Computed values

Q: What does GGA-PBE give for a (001)-oriented TiGe2O6 surface (space group C2) (t_film = 17.6 Å) (remark: doubtful)?
A: The minimum atomic pair distance r_min is 1.752 Å.

Q: What does GGA-PBEsol give for YSc2In2N5 (space group C2/m)?
A: The minimum atomic pair distance r_min is 2.214 Å.

Task: estimate the GGA-PBEsol result for a (11-20)-oriented Ge2STe surface (space group R3m) (t_film = 10.0 Å) (remark: doubtful).
Answer: minimum atomic pair distance r_min 2.269 Å

Task: estimate the DFT-LDA result for LiSbSe2 (space group Cm).
Answer: minimum atomic pair distance r_min 2.535 Å

Task: estimate the GGA-PBEsol result for a (100)-oriented CsKH2F4 surface (space group I422) (t_film = 14.8 Å) (remark: doubtful: the cells may differ in a second way, such as a distortion that only some of them made, so their differences needn't come from the stated change).
Answer: minimum atomic pair distance r_min 1.096 Å

Q: What does GGA-PBEsol give for HfTiGe2Si2 (space group C2)?
A: The minimum atomic pair distance r_min is 2.612 Å.

Q: What does GGA-PBEsol give for Al4GeO8 (space group C2/m)?
A: The minimum atomic pair distance r_min is 1.758 Å.

Q: What does GGA-PBEsol give for Te8Se (space group C2)?
A: The minimum atomic pair distance r_min is 2.689 Å.